According to r2SCAN, a (01-12)-oriented BaAl2Sb2O7 surface in R32, No. 155 (SbO-terminated, with O beneath, from the bulk band edges) has an electron affinity χ of 2.35 eV.
At the HSE06 level, the (011) surface of Ca2P2S6 in P21/c (ending in CaS over 4 S, from the bulk band edges) shows an electron affinity χ of 2.28 eV.
According to r2SCAN+U, a (001) slab of CrNbO4 (chromium orthoniobate) in C2/m, No. 12 (terminated by 2 O, with Cr beneath, from the bulk band edges) has an electron affinity χ of 3.57 eV.
According to HSE06, a (001)-oriented beta-La2WO6 surface (O-terminated, with O and 2 O beneath, from the bulk band edges) has an electron affinity χ of 1.78 eV.
At the HSE06 level, a (100)-oriented antiperovskite Mg3SbN surface (terminated by half a layer of MgSb, with Mg2N beneath, from the bulk band edges) shows an electron affinity χ of 3.41 eV.
According to HSE06, a (310)-oriented TiTaO4 surface in I41md, No. 109 (terminated by 2 O, with TiTa beneath, from the bulk band edges) has an electron affinity χ of 3.97 eV.
According to HSE06, a (100)-oriented BaAgSF surface in P4/nmm, No. 129 (BaAgSF-terminated, with BaAgSF beneath, from the bulk band edges) has an electron affinity χ of 2.16 eV.
At the HSE06 level, the (010) surface of C14H16N2O8Zn in P-1 (ending in half a plane of H over 2 H and O, from the bulk band edges) shows an electron affinity χ of 3.20 eV.
According to HSE06, a (20-1)-oriented ordered AgInTe1.5S0.5 surface in C2, No. 5 (Te-terminated, with In beneath, from the bulk band edges) has an electron affinity χ of 4.51 eV.
According to r2SCAN, a (110)-oriented FeSi64 surface in P-43m, No. 215 (terminated by 16 Si, with 16 Si and FeSi16 beneath, from the bulk band edges) has an electron affinity χ of 4.54 eV.
At the r2SCAN+U level, a (101)-oriented Co2IrO6 surface in P42/mnm, No. 136 (O-terminated, with Co, O and O beneath, from the bulk band edges) shows an electron affinity χ of 5.66 eV.
According to HSE06, a (0001)-oriented SrSnTeO6 surface in P312, No. 149 (terminated by half a layer of Sr, with 3 O beneath, from the bulk band edges) has an electron affinity χ of 1.38 eV.
At the HSE06 level, a (111)-oriented cubic zirconium oxide sulfide surface (terminated by 3 O, with Zr beneath, from the bulk band edges) shows an electron affinity χ of 3.23 eV.
At the r2SCAN level, a (40-1)-oriented MgGa4O7 surface in C2/c, No. 15 (MgGa4O7-terminated, with MgGa4O7 beneath, from the bulk band edges) shows an electron affinity χ of 4.46 eV.
At the HSE06 level, the (001) surface of Sr2GaSbO6 in I4/m (ending in Sr2O2 over GaSbO4, from the bulk band edges) shows an electron affinity χ of 1.65 eV.
According to r2SCAN, a (111)-oriented CsZn2HP2O8 surface in Cmce, No. 64 (terminated by half a layer of Cs, with 2 O beneath, from the bulk band edges) has an electron affinity χ of 1.79 eV.
According to HSE06, a (010)-oriented LaMo2SbO9 surface in C2/c, No. 15 (terminated by 2 Sb, with 2 O, 2 O and 6 O beneath, from the bulk band edges) has an electron affinity χ of 2.65 eV.
At the r2SCAN level, a (021)-oriented MgNbF6 surface in C2/m, No. 12 (terminated by half a layer of F, with half a layer of Mg, F, half a layer of F and Nb beneath, from the bulk band edges) shows an electron affinity χ of 4.70 eV.
According to r2SCAN+rVV10, a (10-1)-oriented BaIn2As2 surface in P2/m, No. 10 (In-terminated, with In and In beneath, from the bulk band edges) has an electron affinity χ of 3.96 eV.
According to r2SCAN+rVV10, a (010)-oriented MgZn2Te3 surface in Cc, No. 9 (MgZnTe2-terminated, with MgZnTe2 beneath, from the bulk band edges) has an electron affinity χ of 3.41 eV.
According to HSE06, a (101)-oriented Rh2O3(II)-type aluminum(III) oxide surface (O-terminated, with Al beneath, from the bulk band edges) has an electron affinity χ of 0.98 eV. In the lab, Al2O3 (phase not stated) shows an electron affinity of 1.92 eV.
According to r2SCAN+rVV10, a (110)-oriented AgInTeS surface in Cc, No. 9 (Te-terminated, with In beneath, from the bulk band edges) has an electron affinity χ of 4.73 eV.
At the r2SCAN+rVV10 level, a (101)-oriented ordered Mg0.5Cd0.5Te surface in Pm, No. 6 (terminated by CdTe (out of MgCdTe2), with MgCdTe2 beneath, from the bulk band edges) shows an electron affinity χ of 3.36 eV.